First-principles data

BaAg2 in P6/mmm / r2SCAN / mean energy of a set of vacancies: 1.06 eV
Zr₆NiSb₂ in P6̄2m / r2SCAN, Reuss's bound at 300 K / Reuss bulk modulus at 300 K by r2SCAN: 116.9 GPa